Task: estimate the transition-state theory on rev-vdW-DF2//r²SCAN+rVV10 result for the reaction O-H* + Mo(MeCp)(CO)2(NO) → O-Mo(CO)2(NO)* + MeCpH (Mo(MeCp)(CO)2(NO) = dicarbonyl(methylcyclopentadienyl)(nitrosyl)molybdenum) on TiN(111), with a full layer of O in the places of the next N, and H on one O in three (0.93 nm² cell, gas at 10 Pa) (remark: this method missed its lab check on sticking probabilities; the path was followed in a higher electronic state).
Answer: log10 of the site-normalized net reaction rate in s⁻¹ at 150 °C, with competing channels neglected -10.7, log10 of the site-normalized net reaction rate in s⁻¹ at 250 °C, with competing channels neglected -9.0, log10 of the site-normalized net reaction rate in s⁻¹ at 350 °C, with competing channels neglected -7.9 and log10 of the site-normalized net reaction rate in s⁻¹ at 450 °C, with competing channels neglected -7.0

Q: What does transition-state theory on r²SCAN+rVV10 give for the reaction MoCp2H2 → MoH(C5H5)2* + H* (MoCp2H2 = bis(cyclopentadienyl)dihydridomolybdenum) on bare platinum(111) (1.07 nm² supercell, gas pressure 10 Pa) (remark: this method missed its lab check on sticking probabilities; assumes that the H is carried off; its electronic state is in doubt; the adsorbed molecule has a nearly broken bond; with estimated vibrations)?
A: The log10 of the site-normalized net reaction rate in s⁻¹ at 150 °C, with competing channels neglected is 1.5, the log10 of the site-normalized net reaction rate in s⁻¹ at 250 °C, with competing channels neglected is 3.7, the log10 of the site-normalized net reaction rate in s⁻¹ at 350 °C, with competing channels neglected is 4.1 and the log10 of the site-normalized net reaction rate in s⁻¹ at 450 °C, with competing channels neglected is 4.1.

Q: What does transition-state theory on rev-vdW-DF2//r²SCAN+rVV10 give for the reaction N-H* + HfCp2Me2 → N-Hf(C5H5)2Me* + CH4 (HfCp2Me2 = bis(cyclopentadienyl)dimethylhafnium) on non-crystalline Si3N4 with 4.3 surface NH2 and 4.3 surface NH per square nanometer (1.16 nm² supercell, gas pressure 10 Pa) (remark: this method missed its lab check on sticking probabilities; its edge-sharing tetrahedra may be unusually reactive; one patch of a glass that a learned potential made; the slab has a lower form)?
A: The log10 of the site-normalized net reaction rate in s⁻¹ at 150 °C, with competing channels neglected is -5.4, the log10 of the site-normalized net reaction rate in s⁻¹ at 250 °C, with competing channels neglected is -5.0, the log10 of the site-normalized net reaction rate in s⁻¹ at 350 °C, with competing channels neglected is -4.6 and the log10 of the site-normalized net reaction rate in s⁻¹ at 450 °C, with competing channels neglected is -4.4.

Task: estimate the transition-state theory on r²SCAN+rVV10 result for the reaction O-H* + HfCl4 → O-HfCl3* + HCl at a full inhibitor layer of butanal (bound by butanal + H* → C4H9O*; 3.0 per nm²), less one molecule per cell, on hydroxylated monoclinic ZrO2(-111), with 4.5 bridging OH per nm² (1.33 nm² cell, gas at 10 Pa) (remark: not checked against measurements; from a constrained structure, not a true saddle; the true top may be higher; with estimated vibrations).
Answer: log10 of the site-normalized net reaction rate in s⁻¹ at 150 °C, with competing channels neglected 0.4, log10 of the site-normalized net reaction rate in s⁻¹ at 250 °C, with competing channels neglected 3.3 and log10 of the site-normalized net reaction rate in s⁻¹ at 350 °C, with competing channels neglected 4.0